Computed values

crystal  system  functional  remark  result
an O vacancy in amorphous In-Ga-Zn oxide (In:Ga:Zn = 3:2:1)  174-atom sample no. 7, Fermi level at the conduction band minimum, against ½O2  HSE  a learned potential made the glass; not checked against measurements  formation plus migration energy for long-range diffusion, from the lowest-energy site, charge state +2 3.30 eV
the gas-phase dissociative ionization e⁻ + SnCpCl3 → SnCpCl2⁺ + Cl + 2 e⁻  -  PBE0-D3(BJ)//ωB97X-D3(BJ)  not checked against measurements  thermochemical onset at 0 K 10.89 eV